| Crystal | Case | Method | Remark | e²qQ/h (⁹¹Zr) [MHz] | net unpaired spin inside the atomic Voronoi polyhedron [electrons] |
|---|---|---|---|---|---|
| monoclinic zirconium(IV) oxide | Ti replacing Zr adjacent to an O interstitial (Ti(Zr)–O(i)), charge -1, spin 1/2, about C1 symmetry, nucleus: Zr with 8 O at 2.07 to 2.35 Å, 2.13 Å from the atom with the most spin | DD-PBE0 on HSE06 geometries | this charge is never the stable one | 25.5 | -0.017 |